First-principles data

DFT (r2SCAN) predicts that BaIn₂Ir₄Sn₄ intermetallic (space group I4̄2m) (remark: doubtful: the gap is so narrow that the bands may be inverted) has a hole mass (harmonic mean over directions) of 0.459 m_e.
DFT (r2SCAN) gives Lu3NbO7 (space group Cmcm) a hole mass (harmonic mean over directions) of 2.925 m_e.
DFT-PBEsol gives Sr₂Sn₃O₈ (strontium tin oxide) (space group C2/m) (remark: doubtful) a hole mass (harmonic mean over directions) of 4.961 m_e.
r2SCAN+D3(BJ) predicts that a 2D form of Mg₂VI₆ (magnesium vanadium iodide) (space group C2/m) (2-layer) has a hole mass (harmonic mean over directions) of 3.340 m_e and a largest spin moment on one atom of 2.796 μB.
mBEEF gives Ga₂Al₂NP₃ (space group R3m) a hole mass (harmonic mean over directions) of 0.305 m_e.
revTPSS gives K₂HfH₆ (potassium hafnium hydride) (space group P6̄2m) a hole mass (harmonic mean over directions) of 2.456 m_e.
DFT (LDA) gives Pb₄SnS₄Se (space group Cm) (remark: doubtful: the gap is so narrow that the bands may be inverted) a hole mass (harmonic mean over directions) of 0.123 m_e.
SCAN+rVV10 predicts that BaCuPS₄ (space group I4̄) (remark: doubtful) has a hole mass (harmonic mean over directions) of 3.241 m_e.